First-principles data

rhombohedral S7 Se1 Sn4 [R3m, no. 160]; BLYP; electron effective mass 0.48 m_0
orthorhombic barium tin zirconium oxide BaSnZr$_2$O$_6$ [Pmm2, no. 25], biaxially strained by -3.6% in the (010) plane, cell otherwise fixed; DFT-PBE; electron effective mass 0.81 m_0
rhombohedral In1 Sb1 Se3 [R3m, no. 160], (0001) in-plane biaxial strain of +0.75%; r2SCAN+D3(BJ); electron effective mass 0.21 m_0
orthorhombic cadmium mercury beryllium selenide CdHgBe$_3$Se$_5$ [Imm2, no. 44], under uniaxial strain of +2.4% in the [100] direction, other dimensions fixed; DFT-PBE; electron effective mass 0.13 m_0
Bi4 Se3 Te3, two-dimensional crystal, +1.5% in-plane biaxial strain; DFT-PBE; electron effective mass 0.10 m_0
SiC [P-6m2], +2% uniaxial strain along [1-100], other dimensions held; r2SCAN+rVV10; electron effective mass 0.41 m_0 [experiment: unstrained SiC (α, P63mc): electron mass 0.6 m_e (averaged effective mass)]
trigonal Ca3 Cd1 S3 Se3 Zn2 [P31m, no. 157]; DFT-r2SCAN; electron effective mass 0.18 m_0
In2SeS [Pmn21]; DFT-PBE; electron effective mass 0.33 m_0
rhombohedral Ba2 O6 Sb1 Ta1 [R-3, no. 148]; DFT-PBE; electron effective mass 0.48 m_0
LiNbO3-type ZnGeO$_3$ [R3c, no. 161], (10-10) in-plane biaxial strain of -1%; DFT-PBE; electron effective mass 0.21 m_0
monoclinic Mo4 S1 Se7 [Pm, no. 6], uniaxially strained by +1.2% along [100]; GFN1-xTB (tight binding) (remark: doubtful: it relaxed to a cell whose proportions differ from the given one's by over 8%); electron effective mass 0.99 m_0
monoclinic indium gallium aluminum nitride In$_2$Ga$_3$Al$_3$N$_8$ [Pm, no. 6], (100) in-plane biaxial strain of -0.5%; DFT-PBEsol; electron effective mass 0.18 m_0